Calculated properties

orthorhombic AlPd3 in Cmmm, no. 65 by DFT (PBEsol) → volume 14.3 Å³/atom
triclinic C8H16N2O8S2 in P-1, no. 2, under 6 GPa by SevenNet-0+D3(BJ) (machine-learned potential) → lowest optical phonon at the zone centre (negative if imaginary) 56.24 cm⁻¹